With r²SCAN, we obtain for the recoil ejection of HF from the surface of initially bare amorphous HfO2, then modified (added HF: 10.0 per nm²) (kick along the outward normal to the group HF as a whole, which has 1 F-Hf bond to the surface and whose F lies 1.84 Å below the highest atom, 1.19 nm² cell at 0 K) (remark: a learned potential made the glass) a pre-kick F-Hf surface-attachment bond length of 2.50 Å, a F-H bond length within the group before the kick of 1.03 Å, a net Bader charge on the group before the kick of -0.05 e, a pre-recoil Bader charge Q<sub>B</sub> of the F that receives the kick of -0.81 e and a pre-recoil average Bader net charge of the hafnium atoms bonded to it of 2.68 e.
With r²SCAN+rVV10, we obtain for the ligand transfer F* + Si(CH3)3(NMe2) → NMe2* + SiF(CH3)3, which hands NMe2 to the added Al atom (originally bonded to 5 F) on α-AlF<sub>3</sub>(01-12) + 1 AlF<sub>3</sub> (cell area 1.92 nm²) (remark: the product has a lower form) a zero-point correction to ΔE<sub>r</sub>, non-interacting reactants to non-interacting products of -0.02 eV.
Calculations on the reaction Ru(cymene)(chd)(g) + 5 CH3CH(CH3)OH(g) → Ru(s) + 5 CH3C(CH3)O(g) + 8 C2H4(g) (chd: 1,3-cyclohexadiene, cymene: p-cymene) with CCSD(T) with measured sublimation enthalpies yield a change in enthalpy on reaction, ΔH, at 298 K of 6.08 eV.
Calculations on W(CO)<sub>6</sub> adsorption on fluorinated rutile-phase SnO<sub>2</sub>(110) (4.7 F_t and 4.7 F_br per nm²) (non-dissociative adsorption, θ = 0.78 nm⁻²) with r²SCAN+rVV10 (remark: the gap nearly closes, so it's sensitive to the cell and method) yield a total Bader charge summed over the adsorbate atoms, net of nuclear charge of 0.26 e and a ΔE<sub>vac</sub> on adsorption of -1.19 eV.
Calculations on an In atom (bonded to 5 O; 2.68 Å from the defect) at interstitial H (charge +1; as a hydroxyl; nearest metals Ga at 2.2 Å, Zn at 2.4 Å, Zn at 2.4 Å, Zn at 2.5 Å and In at 2.7 Å) in non-crystalline InGaZnO<sub>4</sub> formed by cooling at 3 kelvin per picosecond with HSE06 on r²SCAN geometries (remark: such values missed their lab check, which had only other elements; a learned potential made the glass) yield a C_Q(¹¹⁵In) of 302 MHz.
Calculations on Rh(CH<sub>2</sub>CHCH<sub>2</sub>)(CO)<sub>2</sub>* → Rh(CH<sub>2</sub>CHCH)(CO)<sub>2</sub>* + H* on Al/Rh-terminated RhAl(110) with 4.0 preadsorbed C<sub>2</sub>H<sub>5</sub> per nm² (A = 1.01 nm²) with harmonic transition-state theory on rev-vdW-DF2 (remark: this method missed its lab check on clean surfaces' barriers; the layer rearranges into a higher form than its reference, and a lower one may exist; the barrier may be too high, as the path starts above the reactants' lowest state; may be too fast, as any rise to the separated fragments isn't counted) yield a log₁₀ of the forward rate constant k<sub>f</sub> (s⁻¹) at 200 °C of -0.5, a log₁₀ of the forward rate constant k<sub>f</sub> (s⁻¹) at 300 °C of 1.9 and a log₁₀ of the forward rate constant k<sub>f</sub> (s⁻¹) at 400 °C of 3.5.
Calculations on the reaction O-H* + CrCp2 → O-Cr(C5H5)* + CpH (first ligand exchange) on hydroxylated α-cristobalite SiO<sub>2</sub>(101) with 4.9 single silanols per nm² (surface supercell of 1.63 nm²) with transition-state theory on rev-vdW-DF2//r²SCAN+rVV10 (remark: r2SCAN+rVV10 missed its lab check on barriers; a spin crossing wasn't calculated; the products lie above the transition state) yield a log10 of the rate coefficient in s⁻¹ for crossing the barrier out of the adsorbed state at 100 °C of 0.6, a log10 of the rate coefficient in s⁻¹ for crossing the barrier out of the adsorbed state at 200 °C of 3.1, a log10 of the rate coefficient in s⁻¹ for crossing the barrier out of the adsorbed state at 300 °C of 4.7 and a log10 of the rate coefficient in s⁻¹ for crossing the barrier out of the adsorbed state at 400 °C of 5.9.
With HSE, we obtain for a nearest-neighbor Hf<sub>Al</sub>–Sc<sub>Al</sub> pair in Al1 N1 (charge -1, spin 1, about Cs symmetry, nucleus: Sc with 4 N at 2.09 to 2.15 Å, part of the defect, 2.79 Å from the atom with the most spin) (remark: transition-metal guests' couplings missed their lab check; the orbital term is left out, and may be large) an isotropic ⁴⁵Sc hyperfine coupling constant A<sub>iso</sub> of 9.22 MHz and a ⁴⁵Sc dipolar hyperfine coupling constant T (A<sub>∥</sub> = a<sub>iso</sub> + 2T) of 8.42 MHz.